Calculated properties

BaF2 (barium fluoride) (P-62m, no. 189) by r2SCAN -> B0 68 GPa; vs experimental value: BaF2 (cubic, Fm-3m): bulk modulus 57 GPa (polycrystal, 293 K)
LaPaAl8C8 (P-1) by r2SCAN -> net magnetization 0.0 μB per atom
W2O7 (I-4, no. 82) by r2SCAN (remark: the magnetic order is undecided) -> site magnetic moment (max.) 0.57 Bohr magnetons, magnetisation μ0M 0.09 T, E(lowest non-FM order) − E(FM) 0.0 meV per magnetic atom
Zr5Hf2B4N4 (P3m1, no. 156), (10-12) slab by r2SCAN -> E_surf 2.5 J m⁻²
C15 Co2Zr by r2SCAN -> shear modulus μ 76 GPa, tensile modulus 198 GPa
Hf5Si3B (P6_3/mcm, no. 193), (11-20) slab by r2SCAN -> workfunction 4.4 eV
GaVOs2 (Fm-3m, no. 225), (221) slab by r2SCAN -> E_surf 2.9 J m⁻²
CaNaHO (Cm, no. 8) by r²SCAN+rVV10 -> average volume per atom 14 A^3/atom